Calculated properties

formula & space group & system & theory & remark & result \\
\hline
Rb$_2$AgLuF$_6$ & I4/m & - & r²SCAN & - & modulus of rigidity 7 GPa; Young modulus 20 GPa \\
Hf$_3$Ti$_2$Sb$_3$ & P6$_3$/mcm & - & r²SCAN & - & ΔH$_f$ -0.57 eV atom⁻¹ \\
half-Heusler titanium cobalt antimonide & F-43m & - & r²SCAN & −2.01 eV on another face & adsorption energy E$_{ads}$ of S at the r2SCAN level -2.69 eV \\
Ag4SnSe5 & I4/m & (110) surface & r²SCAN+rVV10 & - & specific surface energy 0.57 J m⁻² \\
Ca2In2O5 & Ima2 & - & HSE06 & - & electron complexity factor (HSE06) 1; HSE06 conduction-band effective mass in the light-mass direction 0.35 mₑ; HSE06 conduction-band effective mass in the heavy-mass direction 0.39 mₑ; assured HSE06 conduction-band complexity factor 1; assured conduction-band density of states effective mass at the HSE06 level 0.36 mₑ; HSE06 minimum same-k energy spacing from the lowest conduction band to the next near the conduction band minimum (up to 5 eV) 3.12 eV \\
Cu$_2$HgSiTe$_3$S & Cm & - & HSE06 with spin-orbit coupling & - & calculated E$_{gap}$ 0.68 eV \\
Ti$_3$Sn & Pm-3m & - & r²SCAN+rVV10 & - & magnetization M 0.99 μ_B/atom \\
Ca3PbSe4 & Pmmm & - & r²SCAN+rVV10 & - & ΔH$_f$ -1.90 eV atom⁻¹ \\